Relaxed structures from a DFT study of CH3CH(CH3)NCCH3 adsorbed on Co/Si-terminated CoSi2(110)

They can include metastable forms and reference structures, such as a clean host or a free molecule. Learned potentials proposed many of the starting structures, and made any amorphous part.

A slab (C5Co30H10NSi60), relaxed in rev-vdW-DF2 with the first 54 atoms held:
106
Lattice="11.3475 0 0 -3.7825 10.6985 0 0 0 25" pbc="T T F"
Co 0 0 6
Si 6.935 0.446 6
Si 9.456 1.337 6
Co 5.043 1.783 6
Si 0.63 2.229 6
Si 3.152 3.12 6
Co -1.261 3.566 6
Si 5.674 4.012 6
Si 8.195 4.904 6
Co 3.783 5.349 6
Si -0.63 5.795 6
Si 1.891 6.687 6
Co -2.522 7.132 6
Si 4.413 7.578 6
Si 6.935 8.47 6
Co 2.522 8.915 6
Si -1.891 9.361 6
Si 0.63 10.253 6
Si 1.261 0.446 7.891
Co 8.195 0.892 7.891
Si 3.783 1.337 7.891
Si 6.304 2.229 7.891
Co 1.891 2.675 7.891
Si 8.826 3.12 7.891
Si 0 4.012 7.891
Co 6.935 4.458 7.891
Si 2.522 4.904 7.891
Si 5.043 5.795 7.891
Co 0.63 6.241 7.891
Si 7.565 6.687 7.891
Si -1.261 7.578 7.891
Co 5.674 8.024 7.891
Si 1.261 8.47 7.891
Si 3.782 9.361 7.891
Co -0.63 9.807 7.891
Si 6.304 10.253 7.891
Co 0 0 9.783
Si 6.935 0.446 9.783
Si 9.456 1.337 9.783
Co 5.043 1.783 9.783
Si 0.63 2.229 9.783
Si 3.152 3.12 9.783
Co -1.261 3.566 9.783
Si 5.674 4.012 9.783
Si 8.195 4.904 9.783
Co 3.783 5.349 9.783
Si -0.63 5.795 9.783
Si 1.891 6.687 9.783
Co -2.522 7.132 9.783
Si 4.413 7.578 9.783
Si 6.935 8.47 9.783
Co 2.522 8.915 9.783
Si -1.891 9.361 9.783
Si 0.63 10.253 9.783
Co 1.854 2.667 11.599
Co 6.953 4.486 11.595
Co 0.644 6.233 11.624
Co 5.663 7.992 11.642
Co -0.602 9.812 11.638
Si 1.264 0.432 11.674
Si 3.75 1.353 11.672
Si 6.29 2.28 11.7
Si 8.826 3.135 11.708
Si -0.007 4.019 11.681
Si 2.531 4.877 11.693
Si 5.038 5.762 11.705
Si 7.597 6.704 11.719
Si -1.254 7.578 11.698
Si 1.25 8.459 11.657
Si 3.787 9.345 11.696
Si 6.294 10.227 11.697
Co 8.178 0.896 11.781
Si 6.728 0.455 13.498
Co 4.889 1.997 13.522
Si 0.609 2.222 13.55
Co -1.231 3.638 13.526
Si 8.181 4.911 13.548
Si 4.359 7.494 13.534
Si 6.926 8.45 13.519
Co 2.463 8.851 13.491
Si -1.822 9.362 13.549
Co -3.732 10.66 13.517
Si 9.53 1.361 13.57
Si 2.869 3.061 13.645
Si 5.872 4.09 13.605
Co 3.823 5.168 13.576
Si -0.559 5.86 13.562
Si 1.935 6.596 13.558
Co -2.482 7.15 13.594
Si 0.599 10.35 13.599
C 7.443 0.757 15.217
N 8.704 1.149 15.252
H -0.878 3.221 15.869
H 0.039 0.689 15.967
H 5.615 0.212 16.188
C 6.625 0.545 16.456
C 9.403 1.427 16.54
H 8.854 3.539 16.564
C 10.604 0.501 16.723
C 9.752 2.911 16.653
H 6.522 10.144 16.65
H 6.536 1.477 17.039
H 3.295 10.476 17.107
H 8.685 1.195 17.338
H 10.227 3.107 17.626
H 11.051 0.674 17.715

A slab (C5Co30H10NSi60), relaxed in rev-vdW-DF2 with the first 54 atoms held:
106
Lattice="11.3475 0 0 -3.7825 10.6985 0 0 0 25" pbc="T T F"
Co 0 0 6
Si 6.935 0.446 6
Si 9.456 1.337 6
Co 5.043 1.783 6
Si 0.63 2.229 6
Si 3.152 3.12 6
Co -1.261 3.566 6
Si 5.674 4.012 6
Si 8.195 4.904 6
Co 3.783 5.349 6
Si -0.63 5.795 6
Si 1.891 6.687 6
Co -2.522 7.132 6
Si 4.413 7.578 6
Si 6.935 8.47 6
Co 2.522 8.915 6
Si -1.891 9.361 6
Si 0.63 10.253 6
Si 1.261 0.446 7.891
Co 8.195 0.892 7.891
Si 3.783 1.337 7.891
Si 6.304 2.229 7.891
Co 1.891 2.675 7.891
Si 8.826 3.12 7.891
Si 0 4.012 7.891
Co 6.935 4.458 7.891
Si 2.522 4.904 7.891
Si 5.043 5.795 7.891
Co 0.63 6.241 7.891
Si 7.565 6.687 7.891
Si -1.261 7.578 7.891
Co 5.674 8.024 7.891
Si 1.261 8.47 7.891
Si 3.782 9.361 7.891
Co -0.63 9.807 7.891
Si 6.304 10.253 7.891
Co 0 0 9.783
Si 6.935 0.446 9.783
Si 9.456 1.337 9.783
Co 5.043 1.783 9.783
Si 0.63 2.229 9.783
Si 3.152 3.12 9.783
Co -1.261 3.566 9.783
Si 5.674 4.012 9.783
Si 8.195 4.904 9.783
Co 3.783 5.349 9.783
Si -0.63 5.795 9.783
Si 1.891 6.687 9.783
Co -2.522 7.132 9.783
Si 4.413 7.578 9.783
Si 6.935 8.47 9.783
Co 2.522 8.915 9.783
Si -1.891 9.361 9.783
Si 0.63 10.253 9.783
Co 1.859 2.674 11.598
Co 6.954 4.474 11.592
Co 0.622 6.212 11.624
Co 5.703 8 11.647
Si 1.241 8.417 11.615
Si 3.826 9.322 11.625
Si 1.24 0.452 11.701
Si 3.785 1.385 11.719
Si 6.269 2.265 11.708
Si 8.831 3.144 11.705
Si -0.027 3.995 11.712
Si 2.536 4.892 11.687
Si 5.035 5.774 11.687
Si 7.607 6.681 11.714
Si -1.262 7.58 11.694
Co -0.6 9.845 11.73
Si 6.303 10.248 11.689
Co 8.148 0.898 11.776
Co 2.516 8.848 13.418
Si 6.809 0.349 13.519
Si 9.543 1.378 13.493
Si 2.986 3.12 13.541
Si 5.786 4.132 13.525
Si -0.576 5.822 13.536
Si 1.912 6.629 13.535
Si 4.375 7.522 13.503
Si 6.943 8.462 13.522
Si -1.92 9.333 13.52
Co 4.956 1.997 13.645
Si 0.663 2.254 13.581
Co -1.262 3.594 13.589
Si 8.143 4.877 13.586
Co 3.8 5.276 13.581
Co -2.496 7.112 13.587
Si 0.652 10.176 13.632
Co 7.557 10.689 13.573
C 4.686 0.681 15.1
N 6.033 1.107 15.055
H 7.713 2.135 15.626
H 2.784 0.496 16.032
C 6.865 1.669 16.162
C 3.802 0.807 16.307
H 5.651 3.471 16.379
H 4.157 10.481 16.385
H 3.746 1.832 16.698
C 7.401 0.513 17.008
C 6.209 2.758 17.005
H 4.146 0.141 17.118
H 7.002 3.32 17.521
H 2.801 10.689 17.526
H 8.098 0.9 17.766
H 5.537 2.349 17.77

A slab (C5Co30H10NSi60), relaxed in rev-vdW-DF2 with the first 54 atoms held:
106
Lattice="11.3475 0 0 -3.7825 10.6985 0 0 0 25" pbc="T T F"
Co 0 0 6
Si 6.935 0.446 6
Si 9.456 1.337 6
Co 5.043 1.783 6
Si 0.63 2.229 6
Si 3.152 3.12 6
Co -1.261 3.566 6
Si 5.674 4.012 6
Si 8.195 4.904 6
Co 3.783 5.349 6
Si -0.63 5.795 6
Si 1.891 6.687 6
Co -2.522 7.132 6
Si 4.413 7.578 6
Si 6.935 8.47 6
Co 2.522 8.915 6
Si -1.891 9.361 6
Si 0.63 10.253 6
Si 1.261 0.446 7.891
Co 8.195 0.892 7.891
Si 3.783 1.337 7.891
Si 6.304 2.229 7.891
Co 1.891 2.675 7.891
Si 8.826 3.12 7.891
Si 0 4.012 7.891
Co 6.935 4.458 7.891
Si 2.522 4.904 7.891
Si 5.043 5.795 7.891
Co 0.63 6.241 7.891
Si 7.565 6.687 7.891
Si -1.261 7.578 7.891
Co 5.674 8.024 7.891
Si 1.261 8.47 7.891
Si 3.782 9.361 7.891
Co -0.63 9.807 7.891
Si 6.304 10.253 7.891
Co 0 0 9.783
Si 6.935 0.446 9.783
Si 9.456 1.337 9.783
Co 5.043 1.783 9.783
Si 0.63 2.229 9.783
Si 3.152 3.12 9.783
Co -1.261 3.566 9.783
Si 5.674 4.012 9.783
Si 8.195 4.904 9.783
Co 3.783 5.349 9.783
Si -0.63 5.795 9.783
Si 1.891 6.687 9.783
Co -2.522 7.132 9.783
Si 4.413 7.578 9.783
Si 6.935 8.47 9.783
Co 2.522 8.915 9.783
Si -1.891 9.361 9.783
Si 0.63 10.253 9.783
Co 8.173 0.91 11.643
Co 1.866 2.668 11.598
Co 6.953 4.457 11.595
Co 0.669 6.237 11.636
Si 1.253 0.447 11.673
Si 3.773 1.37 11.692
Si 6.283 2.251 11.707
Si 8.842 3.134 11.713
Si -0.016 4.013 11.701
Si 2.525 4.875 11.68
Si 5.059 5.76 11.701
Si 7.588 6.676 11.706
Si -1.22 7.582 11.655
Si 1.242 8.466 11.656
Si 3.774 9.38 11.695
Co -0.639 9.826 11.65
Si 6.278 10.261 11.689
Co 5.662 8.01 11.767
Co 0.016 0.046 13.506
Si 6.853 0.475 13.534
Si 9.446 1.34 13.527
Co 3.806 5.114 13.53
Co -2.391 7.094 13.503
Si 4.273 7.464 13.507
Si 7.037 8.482 13.524
Co 2.433 8.93 13.492
Si 0.626 10.357 13.533
Co 4.974 1.938 13.579
Si 0.622 2.263 13.563
Si 2.929 3.003 13.623
Co -1.261 3.594 13.581
Si 5.87 4.087 13.606
Si 8.175 4.906 13.553
Si -0.505 5.786 13.575
Si 1.938 6.6 13.606
Si -1.907 9.354 13.565
C 5.066 7.66 15.216
N 6.302 8.112 15.201
H 8.168 8.543 15.94
H 3.231 7.279 16.243
C 7.177 8.36 16.389
H 6.75 10.49 16.402
C 4.309 7.294 16.457
H 7.497 6.23 16.696
H 4.59 6.276 16.776
C 6.772 9.645 17.109
C 7.33 7.139 17.294
H 4.498 7.978 17.294
H 5.785 9.572 17.585
H 8.213 7.288 17.932
H 7.513 9.87 17.89
H 6.467 6.978 17.952

A slab (C5Co30H10NSi60), relaxed in rev-vdW-DF2 with the first 54 atoms held:
106
Lattice="11.3475 0 0 -3.7825 10.6985 0 0 0 25" pbc="T T F"
Co 0 0 6
Si 6.935 0.446 6
Si 9.456 1.337 6
Co 5.043 1.783 6
Si 0.63 2.229 6
Si 3.152 3.12 6
Co -1.261 3.566 6
Si 5.674 4.012 6
Si 8.195 4.904 6
Co 3.783 5.349 6
Si -0.63 5.795 6
Si 1.891 6.687 6
Co -2.522 7.132 6
Si 4.413 7.578 6
Si 6.935 8.47 6
Co 2.522 8.915 6
Si -1.891 9.361 6
Si 0.63 10.253 6
Si 1.261 0.446 7.891
Co 8.195 0.892 7.891
Si 3.783 1.337 7.891
Si 6.304 2.229 7.891
Co 1.891 2.675 7.891
Si 8.826 3.12 7.891
Si 0 4.012 7.891
Co 6.935 4.458 7.891
Si 2.522 4.904 7.891
Si 5.043 5.795 7.891
Co 0.63 6.241 7.891
Si 7.565 6.687 7.891
Si -1.261 7.578 7.891
Co 5.674 8.024 7.891
Si 1.261 8.47 7.891
Si 3.782 9.361 7.891
Co -0.63 9.807 7.891
Si 6.304 10.253 7.891
Co 0 0 9.783
Si 6.935 0.446 9.783
Si 9.456 1.337 9.783
Co 5.043 1.783 9.783
Si 0.63 2.229 9.783
Si 3.152 3.12 9.783
Co -1.261 3.566 9.783
Si 5.674 4.012 9.783
Si 8.195 4.904 9.783
Co 3.783 5.349 9.783
Si -0.63 5.795 9.783
Si 1.891 6.687 9.783
Co -2.522 7.132 9.783
Si 4.413 7.578 9.783
Si 6.935 8.47 9.783
Co 2.522 8.915 9.783
Si -1.891 9.361 9.783
Si 0.63 10.253 9.783
Co 8.193 0.901 11.601
Co 1.937 2.669 11.619
Co 0.617 6.248 11.617
Co -0.66 9.804 11.607
Si 1.247 0.461 11.701
Si 3.81 1.315 11.713
Si 6.284 2.196 11.737
Si 8.859 3.099 11.699
Si 0.03 3.998 11.682
Si 2.506 4.899 11.663
Si 5.033 5.818 11.676
Si 7.561 6.69 11.684
Si -1.27 7.582 11.688
Co 5.676 8.046 11.673
Si 1.249 8.483 11.689
Si 3.757 9.375 11.687
Si 6.311 10.286 11.707
Co 6.906 4.429 11.79
Si 8.373 4.931 13.421
Co 3.724 5.348 13.498
Si 1.857 6.723 13.537
Si 4.313 7.57 13.485
Si 6.999 8.519 13.497
Co -0.007 0.076 13.573
Si 7.076 0.436 13.559
Si 9.376 1.313 13.583
Si 0.8 2.273 13.595
Si 3.17 3.054 13.607
Co -1.173 3.513 13.555
Si 5.572 4.013 13.631
Si -0.57 5.79 13.563
Co -2.497 7.147 13.551
Co 2.474 8.978 13.569
Si -1.885 9.407 13.565
Si 0.487 10.181 13.557
Co 5.104 1.634 13.67
C 5.685 2.284 15.335
N 6.046 3.559 15.369
H 6.52 6.272 15.711
H 8.489 4.716 16.241
H 4.888 5.854 16.298
H 5.442 0.408 16.364
C 5.963 5.757 16.51
C 5.63 1.462 16.593
C 6.383 4.299 16.615
H 8.198 3.109 16.936
C 7.869 4.157 16.957
H 6.561 1.544 17.178
H 4.801 1.825 17.226
H 5.791 3.825 17.416
H 6.181 6.273 17.456
H 8.057 4.565 17.961

A slab (C5Co30H10NSi60), relaxed in rev-vdW-DF2 with the first 54 atoms held:
106
Lattice="11.3475 0 0 -3.7825 10.6985 0 0 0 25" pbc="T T F"
Co 0 0 6
Si 6.935 0.446 6
Si 9.456 1.337 6
Co 5.043 1.783 6
Si 0.63 2.229 6
Si 3.152 3.12 6
Co -1.261 3.566 6
Si 5.674 4.012 6
Si 8.195 4.904 6
Co 3.783 5.349 6
Si -0.63 5.795 6
Si 1.891 6.687 6
Co -2.522 7.132 6
Si 4.413 7.578 6
Si 6.935 8.47 6
Co 2.522 8.915 6
Si -1.891 9.361 6
Si 0.63 10.253 6
Si 1.261 0.446 7.891
Co 8.195 0.892 7.891
Si 3.783 1.337 7.891
Si 6.304 2.229 7.891
Co 1.891 2.675 7.891
Si 8.826 3.12 7.891
Si 0 4.012 7.891
Co 6.935 4.458 7.891
Si 2.522 4.904 7.891
Si 5.043 5.795 7.891
Co 0.63 6.241 7.891
Si 7.565 6.687 7.891
Si -1.261 7.578 7.891
Co 5.674 8.024 7.891
Si 1.261 8.47 7.891
Si 3.782 9.361 7.891
Co -0.63 9.807 7.891
Si 6.304 10.253 7.891
Co 0 0 9.783
Si 6.935 0.446 9.783
Si 9.456 1.337 9.783
Co 5.043 1.783 9.783
Si 0.63 2.229 9.783
Si 3.152 3.12 9.783
Co -1.261 3.566 9.783
Si 5.674 4.012 9.783
Si 8.195 4.904 9.783
Co 3.783 5.349 9.783
Si -0.63 5.795 9.783
Si 1.891 6.687 9.783
Co -2.522 7.132 9.783
Si 4.413 7.578 9.783
Si 6.935 8.47 9.783
Co 2.522 8.915 9.783
Si -1.891 9.361 9.783
Si 0.63 10.253 9.783
Co 8.222 0.898 11.609
Co 6.949 4.447 11.618
Co 5.629 8.036 11.624
Co -0.628 9.794 11.603
Si 1.254 0.417 11.708
Si 3.806 1.326 11.694
Si 6.311 2.212 11.693
Co 1.893 2.651 11.663
Si 8.841 3.119 11.693
Si 0.007 4.004 11.683
Si 2.535 4.87 11.672
Si 5.067 5.803 11.655
Si 7.537 6.701 11.682
Si -1.294 7.598 11.697
Si 1.281 8.508 11.74
Si 3.751 9.387 11.724
Si 6.32 10.246 11.702
Co 0.656 6.266 11.766
Si -0.799 5.769 13.416
Si 0.599 2.206 13.518
Si 3.228 3.133 13.518
Si 5.705 3.964 13.534
Co 3.857 5.349 13.484
Si 2.024 6.697 13.54
Si 7.08 0.519 13.562
Si 9.45 1.3 13.561
Co 5.086 1.713 13.577
Co 10.073 3.555 13.559
Si 8.141 4.9 13.559
Co 8.747 7.171 13.558
Si 4.404 7.651 13.614
Si 6.795 8.441 13.582
Si -1.827 9.381 13.582
Si 0.476 10.259 13.564
Co 7.572 10.648 13.574
Co 2.452 9.072 13.7
N 1.504 7.044 15.257
C 1.825 8.326 15.325
H 0.866 5.161 15.737
C 1.163 6.058 16.314
H 3.222 5.376 16.471
H -0.866 6.819 16.519
H 2.326 10.049 16.506
C 1.751 9.121 16.597
H 0.698 9.397 16.785
C 2.397 5.681 17.134
C -0.038 6.477 17.158
H 2.116 8.551 17.464
H -0.391 5.609 17.734
H 2.157 4.834 17.793
H 2.747 6.514 17.761
H 0.209 7.275 17.871
